DFT results

[DFT-r2SCAN] Cl replacing Ni at the (011) twin boundary in NiSi with the MnP structure, substitutional at the most open Ni site, one solute per 0.66 nm² (remark: not checked against measurements): solute segregation energy, referenced to a substitutional site in bulk NiSi (negative values favour segregation) = -0.72 eV